Calculated properties

compound & symmetry & case & method & result \\
\hline
Ga$_{3}$AlN$_{2}$P$_{2}$ & P3m1 & biaxially strained by +2.4% in the (0001) plane & LDA & density of states at the Fermi level 0.098 states/eV per atom \\
NbPt2Se3S3 & - & sheet & r²SCAN+D3(BJ) & density of states at the Fermi level 0.380 states/eV per atom \\
MoFePSb & P3m1 & - & PBEsol & density of states at the Fermi level 0.979 states/eV per atom; mean Fermi velocity 2.154 10⁵ m/s; spin polarisation near the Fermi level -52.94 %; largest spin moment on one atom 1.024 μB \\
SnCdTe2 & P4/nmm & at 4 GPa & r2SCAN & density of states at the Fermi level 0.185 states/eV per atom \\